First-principles data

When perovskite (BaTiO$_{3}$)_8 containing 2 Ba-site Y and 2 Ti-site Al (single quasirandom configuration, fully relaxed at zero pressure) is calculated with GGA-PBEsol (remark: not checked against measurements), the ΔE vs. 0.75 BaTiO$_{3}$ (perovskite) + 0.25 YAlO$_{3}$ (perovskite) is 304.6 meV per formula unit.